[DFT (LDA)] SrLaAgSe3(100) surface (space group P21/m), 22.9 Å thick: electron affinity = 4.29 eV